First-principles data

| Compound | Symmetry | Case | Theory | Remark | Result |
|---|---|---|---|---|---|
| Ru₃Ti | Pm-3m, no. 221 | - | HISS | doubtful | polycrystalline shear modulus in the Voigt-Reuss-Hill approximation 126.4 GPa; Poisson's ratio (Voigt–Reuss–Hill average) 0.314; longitudinal sound velocity v_l (polycrystalline) 6.600 km/s; speed of sound (shear waves, polycrystal) 3.436 km/s; θ_D^el 479.4 K |
| Br₂ClHNa₄ | P2/m, no. 10 | - | PET-OMAD-S (machine-learned potential) | - | polycrystalline shear modulus in the Voigt-Reuss-Hill approximation 12.60 GPa; E_VRH 31.83 GPa; Poisson's ratio (Voigt–Reuss–Hill average) 0.263; longitudinal sound velocity v_l (polycrystalline) 3.848 km/s; speed of sound (shear waves, polycrystal) 2.181 km/s; θ_D^el 255.4 K |
| Co₈Mn₄SiSn₃ | R-3m, no. 166 | - | PET-OMat-S (machine-learned potential) | - | polycrystalline shear modulus in the Voigt-Reuss-Hill approximation 85.90 GPa; E_VRH 222.7 GPa; elastic stiffness coefficient c11 318.4 GPa; elastic stiffness coefficient c12 124.4 GPa; elastic stiffness coefficient c13 107.2 GPa; elastic stiffness coefficient c33 326.9 GPa |
| PtSe₂ (platinum diselenide) | R-3m, no. 166 | - | rev-vdW-DF2 | - | polycrystalline shear modulus in the Voigt-Reuss-Hill approximation 18.68 GPa; E_VRH 48.42 GPa; elastic stiffness coefficient c11 129.5 GPa; elastic stiffness coefficient c12 45.44 GPa; elastic stiffness coefficient c13 15.44 GPa |
| Mn₅Pt | P-62m, no. 189 | same cell size and shape as Mn₅Ni | SevenNet-l3i5 (machine-learned potential) | - | polycrystalline shear modulus in the Voigt-Reuss-Hill approximation 76.91 GPa; E_VRH 218.1 GPa; elastic stiffness coefficient c11 586.5 GPa; elastic stiffness coefficient c12 463.9 GPa; elastic stiffness coefficient c13 317.6 GPa; elastic stiffness coefficient c33 623.7 GPa |
| Pd₄Ti₃ | I4/mmm, no. 139 | - | EAM (force field) | doubtful: the cell is unstable against strain in DFT | polycrystalline shear modulus in the Voigt-Reuss-Hill approximation 28.06 GPa; E_VRH 79.00 GPa; elastic stiffness coefficient c11 146.8 GPa; elastic stiffness coefficient c12 143.8 GPa; elastic stiffness coefficient c13 138.9 GPa; elastic stiffness coefficient c33 149.3 GPa |
| Li₂ScSe₄Y | P2/m, no. 10 | - | r²SCAN | - | polycrystalline shear modulus in the Voigt-Reuss-Hill approximation 30.43 GPa; E_VRH 75.19 GPa; Poisson's ratio (Voigt–Reuss–Hill average) 0.235; longitudinal sound velocity v_l (polycrystalline) 4.479 km/s; speed of sound (shear waves, polycrystal) 2.635 km/s |
| NbCoNi2Al4 | P4/mmm | - | PET-OMat-S (machine-learned potential) | - | polycrystalline shear modulus in the Voigt-Reuss-Hill approximation 68.47 GPa; E_VRH 177.9 GPa; elastic stiffness coefficient c11 245.6 GPa; elastic stiffness coefficient c12 91.61 GPa; elastic stiffness coefficient c13 115.7 GPa; elastic stiffness coefficient c33 193.1 GPa |
| Pb3CdSnS5 | R3m | - | MACE-MPA-0 (machine-learned potential) | - | polycrystalline shear modulus in the Voigt-Reuss-Hill approximation 20.09 GPa; E_VRH 53.64 GPa; elastic stiffness coefficient c11 74.95 GPa; elastic stiffness coefficient c12 42.43 GPa; elastic stiffness coefficient c13 43.62 GPa; elastic stiffness coefficient c33 77.72 GPa |
| CoLaZn | P-62m, no. 189 | - | SevenNet-0 (machine-learned potential) | - | polycrystalline shear modulus in the Voigt-Reuss-Hill approximation 13.72 GPa; E_VRH 38.73 GPa; elastic stiffness coefficient c11 79.55 GPa; elastic stiffness coefficient c12 61.18 GPa; elastic stiffness coefficient c13 69.75 GPa; elastic stiffness coefficient c33 116.0 GPa |
| AlHf₃ | Pm-3n, no. 223 | - | PET-OMat-S (machine-learned potential) | - | polycrystalline shear modulus in the Voigt-Reuss-Hill approximation 55.85 GPa; E_VRH 142.9 GPa; elastic stiffness coefficient c11 219.5 GPa; elastic stiffness coefficient c12 52.10 GPa; elastic stiffness coefficient c44 42.38 GPa; Poisson's ratio (Voigt–Reuss–Hill average) 0.279 |
| ordered Ga₀.₂Sc₀.₈N | R-3m, no. 166 | - | PET-OMat-S (machine-learned potential) | - | polycrystalline shear modulus in the Voigt-Reuss-Hill approximation 108.0 GPa; E_VRH 274.1 GPa; elastic stiffness coefficient c11 388.5 GPa; elastic stiffness coefficient c12 121.4 GPa; elastic stiffness coefficient c13 89.71 GPa; elastic stiffness coefficient c33 400.7 GPa |